Simulation summary

According to r²SCAN on r²SCAN+rVV10 geometries, a surface Zr atom (bonded to 6 O, and to O of the adsorbate; 1.1 Å below the adsorbate-free surface's top heavy atom) beside the adsorbed product of the step O-Hf(NEtMe)3* + H2O → O-Hf(NEtMe)2(OH)* + HNEtMe (earlier: Hf(NEtMe)4 binds at O-H and loses NEtMe as HNEtMe) on hydroxyl-covered monoclinic ZrO<sub>2</sub>(001) with a bridging OH density of 7.5 × 10¹⁴ cm⁻² (at a coverage of 0.93/nm²) (remark: the product may have lower forms) has an initial-state Bader charge of Zr (no core hole) of 2.66 e and a final-state partial charge on Zr from Bader analysis, including the charge of the core hole of 2.72 e.